Simulation summary

We ran PET-OMat-S (machine-learned potential) on Y3Ru2Ni (P4/mmm, no. 123) and found that its elastic tensor component C44 is 30.88 GPa, its ν_VRH is 0.325, its longitudinal wave velocity of the polycrystalline aggregate is 4.491 km s⁻¹, its transverse wave speed cT in a polycrystalline solid is 2.287 km s⁻¹ and its elastic-constant Debye temperature TD is 283.1 K.
We ran PET-OMat-S (machine-learned potential) on ordered Ga1.5Al0.5NP (P3m1, no. 156) and found that its elastic tensor component C44 is 45.28 GPa, its ν_VRH is 0.265, its Vickers hardness predicted by an empirical model is 8.264 GPa, its longitudinal wave velocity of the polycrystalline aggregate is 6.362 km s⁻¹, its transverse wave speed cT in a polycrystalline solid is 3.600 km s⁻¹ and its elastic-constant Debye temperature TD is 472.7 K.
We ran BEEF-vdW on CaTl2GeSe4 (I-42m, no. 121) and found that its elastic tensor component C44 is 0.21 GPa.
When Fe5Al2 (R-3m) is calculated with EAM (force field), the elastic tensor component C44 is 61.48 GPa, the ν_VRH is 0.289, the longitudinal wave velocity of the polycrystalline aggregate is 6.136 km s⁻¹, the transverse wave speed cT in a polycrystalline solid is 3.344 km s⁻¹ and the elastic-constant Debye temperature TD is 477.0 K.
We ran DFT-PBEsol on Sr2Si3Al (P-6m2, no. 187) and found that its elastic tensor component C44 is 43.53 GPa, its Drude ħω_p (rms average over x, y and z) is 4.559 eV, its basal-plane Drude plasma energy ħω_p is 5.224 eV, its ωp ∥ c is 2.788 eV, its bulk resistivity × MFP, directional mean is 16.41 10⁻¹⁶ Ω m² and its product of resistivity and electron mean free path in the ab plane is 12.81 10⁻¹⁶ Ω m².
When ScCdGa (P-6m2, no. 187) is calculated with PET-OMat-S (machine-learned potential), the elastic tensor component C44 is 44.65 GPa, the ν_VRH is 0.269, the longitudinal wave velocity of the polycrystalline aggregate is 4.429 km s⁻¹, the transverse wave speed cT in a polycrystalline solid is 2.489 km s⁻¹ and the elastic-constant Debye temperature TD is 303.5 K.
We ran PET-OMat-S (machine-learned potential) on CuZn2Ga (P6_3/mmc, no. 194) and found that its elastic tensor component C44 is 16.62 GPa, its ν_VRH is 0.368, its longitudinal wave velocity of the polycrystalline aggregate is 3.856 km s⁻¹, its transverse wave speed cT in a polycrystalline solid is 1.760 km s⁻¹ and its elastic-constant Debye temperature TD is 238.9 K.
When TiBiSe2 (P-6m2, no. 187) is calculated with PET-OMat-S (machine-learned potential), the elastic tensor component C44 is 13.01 GPa, the ν_VRH is 0.329, the longitudinal wave velocity of the polycrystalline aggregate is 3.617 km s⁻¹, the transverse wave speed cT in a polycrystalline solid is 1.825 km s⁻¹ and the elastic-constant Debye temperature TD is 209.3 K.
When Al5P3Sb2 (R3m) is calculated with PET-OMat-S (machine-learned potential), the elastic tensor component C44 is 30.50 GPa, the ν_VRH is 0.270, the Vickers hardness predicted by an empirical model is 5.175 GPa, the longitudinal wave velocity of the polycrystalline aggregate is 5.812 km s⁻¹, the transverse wave speed cT in a polycrystalline solid is 3.261 km s⁻¹ and the elastic-constant Debye temperature TD is 373.1 K.
When V4InC2As (P-6m2, no. 187) is calculated with PET-OMAD-S (machine-learned potential), the elastic tensor component C44 is 124.2 GPa, the ν_VRH is 0.251, the longitudinal wave velocity of the polycrystalline aggregate is 6.554 km s⁻¹, the transverse wave speed cT in a polycrystalline solid is 3.781 km s⁻¹ and the elastic-constant Debye temperature TD is 541.8 K.
When Ga2Al4P3N3 (P3m1, no. 156) is calculated with DFT-PBEsol, the elastic tensor component C44 is 49.11 GPa, the ν_VRH is 0.284, the Vickers hardness predicted by an empirical model is 8.993 GPa, the longitudinal wave velocity of the polycrystalline aggregate is 7.485 km s⁻¹, the transverse wave speed cT in a polycrystalline solid is 4.112 km s⁻¹ and the elastic-constant Debye temperature TD is 553.1 K.
We ran PET-OMAD-S (machine-learned potential) on ordered In0.25Ga0.75P0.75Sb0.25 (R3m, no. 160) and found that its elastic tensor component C44 is 29.83 GPa, its ν_VRH is 0.283, its Vickers hardness predicted by an empirical model is 5.001 GPa, its longitudinal wave velocity of the polycrystalline aggregate is 4.786 km s⁻¹, its transverse wave speed cT in a polycrystalline solid is 2.632 km s⁻¹ and its elastic-constant Debye temperature TD is 305.4 K.
When CaNiC (P4_2/mmc, no. 131) is calculated with SevenNet-0 (machine-learned potential), the elastic tensor component C44 is 32.37 GPa, the ν_VRH is 0.286, the longitudinal wave velocity of the polycrystalline aggregate is 7.122 km s⁻¹, the transverse wave speed cT in a polycrystalline solid is 3.899 km s⁻¹ and the elastic-constant Debye temperature TD is 520.8 K.
We ran PET-MAD-S 1.6 (machine-learned potential) on FrTl2TaO4 (I-42m, no. 121) and found that its elastic tensor component C44 is 0.38 GPa and its ν_VRH is 0.454.
We ran DFT-PBEsol on MgTiIrIn (F-43m, no. 216) and found that its elastic tensor component C44 is 80.34 GPa and its ν_VRH is 0.366.
We ran MACE-MPA-0 (machine-learned potential) on LiY2AuO2Te2 (P-4m2, no. 115) and found that its elastic tensor component C44 is 21.88 GPa, its ν_VRH is 0.317, its longitudinal wave velocity of the polycrystalline aggregate is 3.873 km s⁻¹, its transverse wave speed cT in a polycrystalline solid is 2.006 km s⁻¹ and its elastic-constant Debye temperature TD is 245.7 K.
We ran DFT-PBEsol on ordered Cd0.2Hg0.4Zn0.4Se (I-4m2, no. 119) and found that its elastic tensor component C44 is 25.86 GPa, its ν_VRH is 0.352, its longitudinal wave velocity of the polycrystalline aggregate is 3.502 km s⁻¹, its transverse wave speed cT in a polycrystalline solid is 1.674 km s⁻¹ and its elastic-constant Debye temperature TD is 189.0 K.
We ran PET-MAD-S 1.6 (machine-learned potential) on Ga7P5Sb2 (R3m) and found that its elastic tensor component C44 is 37.71 GPa, its ν_VRH is 0.247, its Vickers hardness predicted by an empirical model is 6.214 GPa, its longitudinal wave velocity of the polycrystalline aggregate is 5.117 km s⁻¹, its transverse wave speed cT in a polycrystalline solid is 2.967 km s⁻¹ and its elastic-constant Debye temperature TD is 347.3 K.
When LaIrPt (P-6m2, no. 187) is calculated with PET-OMat-S (machine-learned potential), the elastic tensor component C44 is 23.08 GPa, the ν_VRH is 0.373, the longitudinal wave velocity of the polycrystalline aggregate is 3.722 km s⁻¹, the transverse wave speed cT in a polycrystalline solid is 1.673 km s⁻¹ and the elastic-constant Debye temperature TD is 198.2 K.
When HfTi5C3 (P31m, no. 157) is calculated with GFN1-xTB (tight binding), the elastic tensor component C44 is 84.51 GPa and the ν_VRH is 0.291.
When ordered Cs0.5K0.5CaAs (P4mm, no. 99) is calculated with PET-OMAD-S+D3(BJ) (machine-learned potential), the elastic tensor component C44 is 4.98 GPa, the ν_VRH is 0.322, the longitudinal wave velocity of the polycrystalline aggregate is 3.331 km s⁻¹, the transverse wave speed cT in a polycrystalline solid is 1.707 km s⁻¹ and the elastic-constant Debye temperature TD is 178.9 K.
When ordered Cd0.8Hg0.2S0.2Te0.8 (R3m, no. 160) is calculated with PET-MAD-S 1.6+D3(BJ) (machine-learned potential), the elastic tensor component C44 is 9.51 GPa, the ν_VRH is 0.374, the longitudinal wave velocity of the polycrystalline aggregate is 3.110 km s⁻¹, the transverse wave speed cT in a polycrystalline solid is 1.395 km s⁻¹ and the elastic-constant Debye temperature TD is 146.7 K.
We ran DFT-PBEsol on Tl2ZnSiTe4 (I-42m, no. 121) and found that its elastic tensor component C44 is 17.02 GPa, its ν_VRH is 0.276, its longitudinal wave velocity of the polycrystalline aggregate is 2.601 km s⁻¹, its transverse wave speed cT in a polycrystalline solid is 1.447 km s⁻¹ and its elastic-constant Debye temperature TD is 156.0 K.
We ran SevenNet-l3i5 (machine-learned potential) on Ti4C2PS (P-6m2, no. 187) and found that its elastic tensor component C44 is 131.5 GPa, its ν_VRH is 0.259, its longitudinal wave velocity of the polycrystalline aggregate is 8.103 km s⁻¹, its transverse wave speed cT in a polycrystalline solid is 4.619 km s⁻¹ and its elastic-constant Debye temperature TD is 658.1 K.